{"formula": "YMg2Zn", "sg": "Cmcm", "xc": "DFT-r2SCAN", "elastic constant (C11) [GPa]": 62.2, "elastic constant (C12) [GPa]": 44.6, "elastic constant (C13) [GPa]": 52.7, "elastic constant (C22) [GPa]": 93.1, "elastic constant (C23) [GPa]": 25.3, "elastic constant (C33) [GPa]": 74.9}
{"formula": "La3RuAl3Sn2", "sg": "P-62m, no. 189", "xc": "DFT-r2SCAN", "elastic constant (C11) [GPa]": 96.1, "elastic constant (C12) [GPa]": 41.2, "elastic constant (C13) [GPa]": 52.3, "elastic constant (C33) [GPa]": 145, "elastic constant (C44) [GPa]": 65.9}
{"formula": "VMnCoPt", "sg": "Pmmm, no. 47", "xc": "DFT-r2SCAN", "elastic constant (C11) [GPa]": 224, "elastic constant (C12) [GPa]": 104, "elastic constant (C13) [GPa]": 147, "elastic constant (C22) [GPa]": 233, "elastic constant (C23) [GPa]": 127, "elastic constant (C33) [GPa]": 269}
{"formula": "LaNi5P2", "sg": "Immm, no. 71", "xc": "DFT-r2SCAN", "elastic constant (C11) [GPa]": 243, "elastic constant (C12) [GPa]": 98.7, "elastic constant (C13) [GPa]": 112, "elastic constant (C22) [GPa]": 326, "elastic constant (C23) [GPa]": 72.0, "elastic constant (C33) [GPa]": 260}
{"formula": "TeSe2", "sg": "P1, no. 1", "xc": "r2SCAN+rVV10", "elastic constant (C11) [GPa]": 35.8, "elastic constant (C12) [GPa]": 13.1, "elastic constant (C13) [GPa]": 7.2, "elastic constant (C22) [GPa]": 54.0, "elastic constant (C23) [GPa]": 13.1, "elastic constant (C33) [GPa]": 25.4}
{"formula": "Ba2Mg2Ga", "sg": "C2/c", "xc": "DFT-r2SCAN", "elastic constant (C44) [GPa]": 15.4, "elastic constant (C55) [GPa]": 17.9, "elastic constant (C66) [GPa]": 9.7, "elastic constant (C15) [GPa]": -3.8, "elastic constant (C25) [GPa]": 5.2, "elastic constant (C35) [GPa]": -0.9}
{"formula": "Na5H7Se4O18", "sg": "P-1, no. 2", "xc": "DFT-r2SCAN", "elastic constant (C45) [GPa]": 3.3, "elastic constant (C46) [GPa]": 1.9, "elastic constant (C56) [GPa]": -2.4}
{"formula": "Hf3Co4Ge2Si2", "sg": "Immm, no. 71", "xc": "DFT-r2SCAN", "elastic constant (C44) [GPa]": 113, "elastic constant (C55) [GPa]": 113, "elastic constant (C66) [GPa]": 139}